Calculations on the reaction Ru(PhEt)(Et-chd) → Ru(PhEt)* + Et-chd (Ru(PhEt)(Et-chd) = (1-ethyl-1,4-cyclohexadiene)(ethylbenzene)ruthenium) on amorphous SiO2 with 4.1 F per nm² (1.45 nm² cell) with r²SCAN+rVV10 (remark: not checked against measurements; a structure isn't fully relaxed; one patch of a glass that a learned potential made; the slab has a lower form) yield a reaction energy (from the separated reactants to the separated products) of 2.90 eV. With ωB97M-V//r²SCAN+rVV10, we obtain for the reaction O-H* + GaCl3 → O-GaCl2* + HCl at a full inhibitor layer of (dimethylamino)trimethylsilane (bound by SiMe3(NMe2) + H* → SiC3H9* + C2H7N; 2.5 per nm²) on amorphous HfO2 with 6.7 OH per nm² (1.19 nm² cell) (remark: not checked against measurements; one patch of a glass that a learned potential made) a reaction energy (from the separated reactants to the separated products) of -0.62 eV. Calculations on the reaction [C3H3N2]* + Ru(EtCp)2 → EtCp* + [C3H3N2]Ru(EtCp)* (Ru(EtCp)2 = bis(ethylcyclopentadienyl)ruthenium) at a full inhibitor layer of imidazole (bound by imidazole → C3H3N2* + ½ H2; 3.9 per nm²), less one molecule per cell, on bare TiN(100) (1.78 nm² cell) with optB88-vdW//r²SCAN+rVV10 (remark: not checked against measurements) yield a reaction energy (from the separated reactants to the adsorbed products) of -0.39 eV.